DFT results

monoclinic Nb2ScLuO8 (Cm) was studied in PBEsol, where its mean electron mass equals 1.07 electron masses.

tetragonal GaInLi2Se4 (I-4) was studied in TASK, where its mean electron mass equals 0.39 electron masses.

Within vdW-DF3-opt1, Mg2Cd3SeTe4 (R3m) is found to have a mean electron mass of 0.09 electron masses.

Na3AgI3Br (Pm-3m) was studied in r²SCAN, where its mean electron mass equals 0.25 electron masses.

Within PBEsol, trigonal Si7C5 (P31m) is found to have a mean electron mass of 0.35 electron masses.

Within MGGAC, cubic AlIrOsTi (F-43m) is found to have a mean electron mass of 0.44 electron masses.

rhombohedral La2MgSiO6 (R-3) was studied in r²SCAN, where its mean electron mass equals 0.89 electron masses.

tetragonal ZnMg4Se5 (I-4m2) was studied in PBEsol+U, where its mean electron mass equals 0.17 electron masses.

Within r²SCAN, tetragonal Ga2BaSiN4 (I-42m) is found to have a mean electron mass of 0.17 electron masses.

Within SCAN, Li5PO (P4/mmm) is found to have a mean electron mass of 0.48 electron masses.

Within PBEsol+SOC, tetragonal lithium aluminum diselenide (LiAlSe2) (P-4m2) is found to have a mean electron mass of 0.21 electron masses.

Within HSE06, trigonal AgYSe2 (P-3m1) is found to have a mean electron mass of 0.63 electron masses.

triclinic AgYNa2IBr5 (P1) was studied in PBEsol, where its mean electron mass equals 0.40 electron masses.

cubic Li2KSb (Fm-3m) was studied in HSE06, where its mean electron mass equals 0.44 electron masses.

Be2SnSiP4 (I-4) was studied in r²SCAN, where its mean electron mass equals 0.33 electron masses.

Within r²SCAN, Be4ZnCd3Se8 (P1) is found to have a mean electron mass of 0.19 electron masses.

Within HSE06, orthorhombic AlIn3PSb3 (Amm2) is found to have a mean electron mass of 0.05 electron masses.

Within r²SCAN, Mg5S2Se3 (Imm2) is found to have a mean electron mass of 0.24 electron masses.

tetragonal In2Ca2O5 (I-42m) was studied in r2SCAN+D4, where its mean electron mass equals 0.33 electron masses.

Within PBEsol, monoclinic WSr2O5 (C2/c) is found to have a mean electron mass of 0.82 electron masses.

trigonal lithium tellurite (Li2TeO3) (P321) was studied in r2SCAN+D3(BJ), where its mean electron mass equals 1.31 electron masses.

Within LDA, SrCaSn (F-43m) is found to have a mean electron mass of 0.46 electron masses.

tetragonal In2CdSiN4 (I-42m) was studied in r²SCAN, where its mean electron mass equals 0.15 electron masses.

Within TM, monoclinic Al7InN5P3 (Pm) (remark: doubtful: the gap is so narrow that the bands may be inverted) is found to have a mean electron mass of 0.30 electron masses.

trigonal PbCaSeO6 (P312) was studied in LDA, where its mean electron mass equals 0.37 electron masses.

Within LDA, cubic Sr3SbBr3 (Pm-3m) is found to have a mean electron mass of 0.39 electron masses.

monoclinic AlPbAgTe3 (Cm) was studied in TM (remark: doubtful), where its mean electron mass equals 0.29 electron masses.

Within PBEsol, LiCuAl2O4 (R-3m) (1 + 1 superlattice) is found to have a mean electron mass of 0.52 electron masses.

Within HSE06, BaSrSe2O6 (R-3) is found to have a mean electron mass of 2.01 electron masses.

Within r²SCAN, half-Heusler HfPtGe (F-43m) is found to have a mean electron mass of 0.99 electron masses.

monoclinic NaKC2N2 (C2/c) was studied in vdW-DF3-opt1, where its mean electron mass equals 0.97 electron masses.

Within r²SCAN, rhombohedral Ag3Rb2KSb2 (R-3m) is found to have a mean electron mass of 0.35 electron masses.